DFT results

Task: estimate the PBEsol result for WTi3O8 in No. 10.
Answer: G_VRH 103.1 GPa and modulus of elasticity (Hill average) 270.1 GPa

Task: estimate the PBE result for GaAlNP in No. 25.
Answer: G_VRH 65.16 GPa and modulus of elasticity (Hill average) 163.9 GPa

Q: What does PET-MAD-S 1.6 (machine-learned potential) give for CsRbF2 in R-3m?
A: The G_VRH is 12.19 GPa, the modulus of elasticity (Hill average) is 31.72 GPa, the elastic tensor component C11 is 42.97 GPa, the elastic tensor component C12 is 16.32 GPa, the elastic tensor component C13 is 21.82 GPa and the elastic tensor component C33 is 33.68 GPa.

Task: estimate the PET-MAD-S 1.6 (machine-learned potential) result for zinc silicon nitride in No. 156.
Answer: G_VRH 104.0 GPa, modulus of elasticity (Hill average) 262.6 GPa, elastic tensor component C11 334.8 GPa, elastic tensor component C12 122.5 GPa, elastic tensor component C13 85.20 GPa and elastic tensor component C33 403.2 GPa

Q: What does MACE-MPA-0 (machine-learned potential) give for WMo7N8 in P-6m2?
A: The G_VRH is 210.2 GPa, the modulus of elasticity (Hill average) is 540.9 GPa, the elastic tensor component C11 is 682.2 GPa, the elastic tensor component C12 is 293.1 GPa, the elastic tensor component C13 is 248.6 GPa and the elastic tensor component C33 is 864.5 GPa.

Q: What does PET-OMat-S (machine-learned potential) give for TiWNi2Si4 in No. 10?
A: The G_VRH is 74.02 GPa and the modulus of elasticity (Hill average) is 192.3 GPa.

Q: What does PET-OMat-S (machine-learned potential) give for L12 FeNi3 in No. 221?
A: The G_VRH is 95.16 GPa, the modulus of elasticity (Hill average) is 238.5 GPa, the elastic tensor component C11 is 237.9 GPa, the elastic tensor component C12 is 122.8 GPa, the elastic tensor component C44 is 133.3 GPa and the ν_H is 0.253.
As measured, FeNi3 (Pm-3m) has a C11 of 246 GPa (298 K), a C12 of 148 GPa (298 K) and a C44 of 124 GPa (298 K).

Q: What does PET-OMat-S (machine-learned potential) give for TiHf2TaO8 in No. 47?
A: The G_VRH is 97.46 GPa, the modulus of elasticity (Hill average) is 254.4 GPa, the ν_H is 0.305, the longitudinal sound velocity v_l (polycrystalline) is 6.519 km s⁻¹, the transverse acoustic velocity v_T in polycrystalline form is 3.451 km s⁻¹ and the θ_D from the mean sound velocity is 500.6 K.

Q: What does PBE give for Pb3CdSeTe3 in No. 47 (remark: doubtful)?
A: The G_VRH is 23.70 GPa, the modulus of elasticity (Hill average) is 60.20 GPa, the ν_H is 0.270, the longitudinal sound velocity v_l (polycrystalline) is 3.149 km s⁻¹, the transverse acoustic velocity v_T in polycrystalline form is 1.768 km s⁻¹ and the θ_D from the mean sound velocity is 183.1 K.

Task: estimate the SevenNet-0 (machine-learned potential) result for Ba2ScTaO6 in No. 38.
Answer: G_VRH 69.41 GPa, modulus of elasticity (Hill average) 173.3 GPa, ν_H 0.248, longitudinal sound velocity v_l (polycrystalline) 5.513 km s⁻¹, transverse acoustic velocity v_T in polycrystalline form 3.189 km s⁻¹ and θ_D from the mean sound velocity 432.0 K

Q: What does PET-OMAD-S+D3(BJ) (machine-learned potential) give for SnSi5C6 in No. 157?
A: The G_VRH is 158.7 GPa, the modulus of elasticity (Hill average) is 378.5 GPa, the elastic tensor component C11 is 438.9 GPa, the elastic tensor component C12 is 109.7 GPa, the elastic tensor component C13 is 64.00 GPa and the elastic tensor component C33 is 492.6 GPa.

Q: What does PET-OMAD-S (machine-learned potential) give for Cd2ZnTe3 in P3m1?
A: The G_VRH is 16.79 GPa, the modulus of elasticity (Hill average) is 44.52 GPa, the elastic tensor component C11 is 67.50 GPa, the elastic tensor component C12 is 30.58 GPa, the elastic tensor component C13 is 27.99 GPa and the elastic tensor component C33 is 76.13 GPa.

Task: estimate the PET-OMat-S+D3(BJ) (machine-learned potential) result for ZrSn4S10 in P-3m1.
Answer: G_VRH 24.17 GPa, modulus of elasticity (Hill average) 60.15 GPa, elastic tensor component C11 135.8 GPa, elastic tensor component C12 35.87 GPa, elastic tensor component C13 13.79 GPa and elastic tensor component C33 35.17 GPa

Task: estimate the SevenNet-0 (machine-learned potential) result for YInN2 in No. 139.
Answer: G_VRH 77.70 GPa, modulus of elasticity (Hill average) 198.9 GPa, maximum zone-centre vibrational frequency of the computational cell 504.4 cm^-1 and energy difference ΔE with respect to the P4/nmm ordered configuration -5.971 meV atom⁻¹

Q: What does EAM (force field) give for Ni3Ag in No. 65?
A: The G_VRH is 36.89 GPa, the modulus of elasticity (Hill average) is 100.6 GPa, the ν_H is 0.364, the longitudinal sound velocity v_l (polycrystalline) is 4.338 km s⁻¹, the transverse acoustic velocity v_T in polycrystalline form is 2.006 km s⁻¹ and the θ_D from the mean sound velocity is 287.1 K.

Task: estimate the PET-OMat-S (machine-learned potential) result for HfTa3Si4 in No. 6.
Answer: G_VRH 93.28 GPa and modulus of elasticity (Hill average) 240.4 GPa